Calculated properties

At the RPBE on rescaled rev-vdW-DF2 geometries level, a layer of atomic F on the Ru/Si-terminated CsCl-type RuSi(110) surface (9.6 F atoms/nm²) (remark: the same calculation in rev-vdW-DF2 missed its lab check on pure metals; metastable, as a structure with another adatom moved lies lower) shows an average adsorption energy per F atom relative to HF(g) − ½ H2(g), negative if exothermic of -0.40 eV.

According to RPBE on rescaled rev-vdW-DF2 geometries, a layer of atomic F on the Si-terminated hexagonal MoSi2(10-11) surface (9.8 F atoms/nm²) (remark: the same calculation in rev-vdW-DF2 missed its lab check on pure metals; metastable, as a structure with a displaced host atom lies lower) has an average adsorption energy per F atom relative to HF(g) − ½ H2(g), negative if exothermic of -0.95 eV.

According to r2SCAN+rVV10 on rescaled rev-vdW-DF2 geometries, a layer of atomic fluorine on the (0001) surface of ruthenium (F at a coverage of 5.2 × 10¹⁸ atoms m⁻²) (remark: the same calculation in rev-vdW-DF2 missed its lab check on pure metals) has an average adsorption energy per F atom relative to HF(g) − ½ H2(g), negative if exothermic of -0.59 eV.